First-principles data

r²SCAN run on IrMg4PdSi2 [No. 187] finished: formation enthalpy = -0.56 eV atom⁻¹
r2SCAN+U run on YCu3V4O12 [C2/m] finished: formation enthalpy = -2.20 eV atom⁻¹
r2SCAN+U run on Mg3O20Ti9 [No. 1] finished: formation enthalpy = -3.26 eV atom⁻¹
r²SCAN run on SSe4Zn5 [No. 156] finished: formation enthalpy = -0.86 eV atom⁻¹